DFT results

- Al2NiSr(110) surface (Cmcm, orthorhombic), slab thickness = 7.7 Å: PET-OMat-S (machine-learned potential) surface energy 0.89 J/m2
- Ag4Pd5Mg(110) surface (P4/mmm, tetragonal), slab thickness = 6.7 Å: EAM (force field) (remark: doubtful: the cells may differ in a second way, such as a distortion that only some of them made, so their differences needn't come from the stated change) surface energy 1.11 J/m2
- CuMgP(11-20) surface (P63mc, hexagonal), slab thickness = 11.8 Å: SCAN+rVV10 (remark: doubtful: it includes the strain energy of another functional's geometry) surface energy 1.01 J/m2
- ZnNa2PH(100) surface (P21/m, monoclinic), slab thickness = 6.0 Å: PBEsol surface energy 0.29 J/m2
- HfNbTi3C5 (I4mm), (110) surface, 4.4 Å film: r2SCAN surface energy 1.85 J/m2
- VNbCSn(11-20) surface (P-6m2, hexagonal), slab thickness = 7.9 Å: HSE12 (remark: doubtful: it includes the strain energy of another functional's geometry) surface energy 2.05 J/m2
- Cu2Ni2Ru(11-20) surface (R-3m, rhombohedral), slab thickness = 5.1 Å: HSE06 (remark: doubtful: it includes the strain energy of another functional's geometry) surface energy 2.17 J/m2
- Ni4ZnAl3 (P4/mmm), (110) surface, 10.1 Å film: SevenNet-0 (machine-learned potential) surface energy 1.19 J/m2
- NiRhNb(010) surface (Amm2, orthorhombic), slab thickness = 7.2 Å: MACE-MPA-0 (machine-learned potential) surface energy 2.21 J/m2
- orthorhombic perovskite RuCaO3(001) surface, slab thickness = 10.6 Å: r2SCAN surface energy 1.43 J/m2
- Ag3GeS4(110) surface (Pmn21, orthorhombic), slab thickness = 10.2 Å: HSE06 (remark: doubtful: it includes the strain energy of another functional's geometry) surface energy 0.13 J/m2
- GaRhZr4(100) surface (I422, tetragonal), slab thickness = 9.9 Å: r2SCAN+D3(BJ)+SOC (remark: doubtful: it includes the strain energy of another functional's geometry) surface energy 2.27 J/m2
- Sc4S(10-11) surface (R-3m, rhombohedral), slab thickness = 8.8 Å: HSE12s (remark: doubtful: it includes the strain energy of another functional's geometry) surface energy 0.94 J/m2
- LiMgN (F-43m), (110) surface, 7.0 Å film: PBEsol surface energy 1.42 J/m2
- Zn4Sc5La(110) surface (P4/mmm, tetragonal), slab thickness = 7.0 Å: PBEsol surface energy 1.30 J/m2
- CrLaS3(001) surface (Pnma, orthorhombic), slab thickness = 6.5 Å: HSE06 surface energy 0.80 J/m2